Calculated properties

Crystal, Symmetry, Functional, Incompressibility [GPa]
RaSnF6, R-3, r²SCAN, 39